DFT results

Cu3Sn (P63/mmc)
functional: MACE-MPA-0 (machine-learned potential)
E_f: 0.01 eV/atom
experiment: Cu3Sn (phase not stated): formation enthalpy -30.1 kJ/mol

Zn4Se2TeS (Pm), 1 + 1 superlattice
functional: DFT-PBEsol
E_f: -0.61 eV/atom

2H-ZnSe
functional: DFT-PBEsol
E_f: -0.66 eV/atom
experiment: ZnSe (F-43m): formation enthalpy -163 kJ/mol

WGeSi (Cmmm)
functional: PET-OMat-S (machine-learned potential)
E_f: -0.10 eV/atom